Computed values

Calculations on Li2GaAlS4 in Pc with DFT-PBE yield a net magnetization of 0.00 μB per atom.
With DFT (r2SCAN), we obtain for orthorhombic Na3AlAs2 in Ibam a net magnetization of 0.00 μB per atom.
With r2SCAN+D3, we obtain for Os3C4O4I8 in C2/m a net magnetization of 0.00 μB per atom.
With r2SCAN+rVV10, we obtain for orthorhombic FeSCl in Pca21 a net magnetization of 0.00 μB per atom.